Simulation summary

CaHgI2 (space group R-3m)
functional: rev-vdW-DF2
volume: 42.4 Å3/atom